Computed values

OH-terminated amorphous SiO2 (4.1 OH nm⁻²), gain peak (mostly the O-H stretch of hydrogen-bonded OH bonded to Si; the lower in wavenumber of 2 such) in the infrared difference spectrum (after less before, reacting groups only, field normal to the surface, 20 cm-1 line width) of the step O-H* + SiMe3(OEt) → O-SiMe2(OEt)* + CH4, 1.5 nm² cell by r2SCAN+rVV10 (remark: such values missed their lab check in r2SCAN+rVV10; one small patch, and a learned potential made the glass; the product may have lower forms) -> ω_harm 3213 1/cm
OH-terminated amorphous InGaZnO4 (6.9 OH nm⁻²), band of the bend of OH bonded to Ga and In (mixed with the bend of OH bonded to two Zn; the 3rd highest in wavenumber of 3 such; one mode per cell) at the reacting site before the step O-H* + O-AlMe2* → (O)2AlMe* + CH4 (earlier: AlMe3 monomer binds at O-H and loses Me as CH4), 1.2 nm² cell by rev-vdW-DF2 (remark: such values missed their lab check in r2SCAN+rVV10; one small patch, and a learned potential made the glass) -> ω_harm 727 1/cm
bare ruthenium (0001) substrate, band of the symmetric Ru-F stretch of F bonded to three Ru (one mode per cell) at the reacting site before the step WF5* → WF4* + F* (earlier: WF6 dissociates at its bond to F), 1.0 nm² cell by GGA-PBEsol (remark: such values missed their lab check in r2SCAN+rVV10) -> ω_harm 388 1/cm
sphalerite ZnTe, vacancy–H defect pair (V(Te)–H(i)), charge +1, C2v symmetry, local vibrational mode: the 2nd highest of 4 found about its light atoms, a bend or wag of H across its bonds to Zn and Zn by PBEsol at r2SCAN's lattice -> harmonic vibrational frequency (64-site supercell, single k-point) 704 1/cm
otherwise H-terminated Si(001)-2×1, band of the rock of GeH3 bonded to Ge (2 modes per cell) at the reacting site after the step Ge2H6(g) → Ge2H5* + H* (at the two atoms of one dimer (bare Si and bare Ge)), 2.4 nm² cell by GGA-PBEsol (remark: the product may have lower forms) -> intensity-weighted band center in the harmonic approximation 436 1/cm
hydroxylated m-HfO2(-111) surface (OH coverage: 2.3 nm⁻² terminal, 2.3 nm⁻² bridging), band of the C-C stretch of CH bonded to two C and Ru (the lower in wavenumber of 2 such; one mode per cell) at the reacting site after the step O-H* + RuCp2 → O-Ru(C5H5)* + CpH, 1.3 nm² cell by rev-vdW-DF2 (remark: such values missed their lab check in r2SCAN+rVV10; the product may have lower forms) -> ω_harm 1098 1/cm
wurtzite GaN (No. 186), B–Li defect pair (B(Ga)–Li(i)), charge +1, Cs symmetry, local vibrational mode: the 2nd highest of 9 by r²SCAN (remark: may lie within the host's longitudinal optical band) -> harmonic vibrational wavenumber 775 1/cm, harmonic mode frequency ω (defect Li as ⁶Li instead of ⁷Li) 798 1/cm, harmonic LVM frequency for ¹⁰B instead of ¹¹B at the defect B site 778 1/cm, harmonic frequency ω with nitrogen-15 substituted for one nitrogen-14 atom at a distance of 1.79 Å from the defect's boron 767 1/cm
bare molybdenum (110) substrate, band of the C-H stretch of CH bonded to two C and three Mo (the lower in wavenumber of 2 such; one mode per cell) at the reacting site after the step Pt(MeCp)Me3 → Pt(MeCp)Me2* + Me*, 1.1 nm² cell by rev-vdW-DF2 (remark: such values missed their lab check in r2SCAN+rVV10; other bonds also changed, which the equation doesn't show; the product may have lower forms) -> ω_harm 2838 1/cm
zinc-blende GaAs (F-43m), N on As's site next to O on As's site, charge +1, Cs symmetry, local vibrational mode: the 2nd highest of 6 by HSE06 at r2SCAN's lattice -> harmonic vibrational frequency (64-site supercell, single k-point) 445 1/cm
monoclinic ZrO2 (No. 14), Si–vacancy defect pair (Si(Zr)–V(Zr)), charge -4, C1 symmetry, local vibrational mode: the highest of 3, mainly a stretch of O-Si by RPBE at r2SCAN's lattice (remark: its lab check passed, but had no case like this) -> harmonic vibrational wavenumber 1052 1/cm